DFT results

[HSE06 hybrid DFT] Al4Zr2C5 (No. 166), Mo_{Zr}, 1 in 6: DOS within ~0.4 eV of E_F = 0.135 states/eV per atom
[r2SCAN meta-GGA] CaPt2Ga2 (No. 129), neutral Pt_{Ca}, 30-atom cell: DOS within ~0.4 eV of E_F = 0.377 states/eV per atom